1. monoclinic Hf2 S10 Ti1 Zr2 [Cm], Ti(Zr)^0 (site 2 of 2), 30-atom cell, from the pure elements: SevenNet-0+D3(BJ) (machine-learned potential) E_f 0.68 eV
2. tetragonal As2 Mg1 Ni4 [P4_2/mnm], Ni(Mg)^0, 28-atom cell, from the pure elements: PBEsol E_f 0.90 eV
3. trigonal Ag1 Al3 Ge2 La3 [P31m], V(Al)^0, 27-atom cell, from the pure elements: LDA (remark: doubtful: it includes the strain energy of another functional's geometry) E_f 1.27 eV
4. Rb2NbCl6 [Fm-3m], neutral He interstitial, 36-atom cell, from the pure elements: PBEsol E_f 0.34 eV
5. cubic Fe4 La1 O12 Sr3 [Im-3m], C(i)^0, 40-atom cell, from the pure elements: PBEsol (remark: doubtful) E_f 3.34 eV
6. Mg3Pd12Ga [P4/mmm], neutral N interstitial, 32-atom cell, from the pure elements: PBEsol E_f 1.20 eV
7. trigonal Hf1 N6 Nb2 Ta3 [P3m1], V(Nb)^0 (site 1 of 2), 48-atom cell, from the pure elements: BEEF-vdW (remark: doubtful: it includes the strain energy of another functional's geometry) E_f 1.85 eV
8. tetragonal B2 Ir5 Sc2 Si1 [P4/mbm], Sc(Ir)^0 (4-fold site), 40-atom cell, from the pure elements: r2SCAN+SOC (remark: doubtful: it includes the strain energy of another functional's geometry) E_f 1.59 eV
9. orthorhombic As3 Nb8 P5 [Cmm2], V(Nb)^0 (site 3 of 5), 32-atom cell, from the pure elements: HSE06 (remark: doubtful: it includes the strain energy of another functional's geometry) E_f 5.31 eV
10. inverse spinel NiFe2O4 [Imma], neutral Fe vacancy (4-fold site), 28-atom cell, from the pure elements: r2SCAN E_f 4.86 eV
11. Cs2Li2TiO4 [P-1], neutral O vacancy (site 2 of 4), 36-atom cell, from the pure elements: PBEsol E_f 5.88 eV
12. triclinic Ge1 Si1 [P1], Si(Ge)^0 (site 4 of 7), 28-atom cell, Si-rich: MACE-MPA-0 (machine-learned potential) E_f 0.04 eV
13. hexagonal Ba1 Pt1 Zn1 [P6_3/mmc], V(Pt)^0, 24-atom cell, from the pure elements: PET-OMAD-S (machine-learned potential) E_f 1.74 eV
14. monoclinic Mg3 S7 Zn4 [Cm], V(Zn)^0 (site 3 of 4), 42-atom cell, from the pure elements: r2SCAN+rVV10 (remark: doubtful: it includes the strain energy of another functional's geometry) E_f 4.94 eV
15. trigonal In5 N6 Sc1 [P3m1], V(In)^0 (site 5 of 5), 36-atom cell, from the pure elements: HSE06 (remark: doubtful: it includes the strain energy of another functional's geometry) E_f 6.71 eV
16. tetragonal Nb6 Pt1 W1 [I4/mmm], Nb(Pt)^0, 32-atom cell, from the pure elements: r2SCAN E_f 0.76 eV
17. CsKIn2I4 [P2/m], neutral Cs-on-K antisite, 32-atom cell, from the pure elements: r2SCAN E_f -0.18 eV
18. trigonal Al2 Ga1 N3 [P31m], V(Al)^0 (site 2 of 2), 36-atom cell, from the pure elements: r2SCAN E_f 9.47 eV
19. orthorhombic Al4 Ta1 Ti1 [Cmcm], N(i)^0, 36-atom cell, from the pure elements: HSE06 (remark: doubtful: it includes the strain energy of another functional's geometry) E_f -0.37 eV
20. trigonal La3 Pt1 Rh2 Sn3 [P31m], V(Sn)^0, 27-atom cell, from the pure elements: r2SCAN E_f 2.16 eV
21. triclinic Al10 Cu1 Mo1 [P-1], Cu(Al)^0 (next to 10 Al, 1 Cu and 1 Mo), 36-atom cell, from the pure elements: SevenNet-0 (machine-learned potential) E_f -0.19 eV
22. trigonal Se1 Te1 Zn2 [P3m1], Te(Zn)^0 (next to 3 Se and 1 Te), 36-atom cell, from the pure elements: PET-OMat-S (machine-learned potential) E_f 2.83 eV
23. rhombohedral As2 Cd1 Na4 [R-3m], V(Na)^0 (10-fold site), 28-atom cell, from the pure elements: r2SCAN+rVV10 (remark: doubtful: it includes the strain energy of another functional's geometry) E_f 2.05 eV
24. monoclinic Al2 Ga3 In2 N7 [Cm], V(N)^0 (next to 2 Al, 1 Ga and 1 In), 42-atom cell, from the pure elements: r2SCAN E_f 4.34 eV